Simulation summary

Task: estimate the PW91 result for cubic O₆Sr₂TiZr (Fm3̄m, no. 225) (remark: doubtful: it includes the strain energy of another functional's geometry).
Answer: enthalpy of mixing ΔH_mix from the Pm3̄m end members SrTiO₃ and SrZrO₃ 1.759 meV atom⁻¹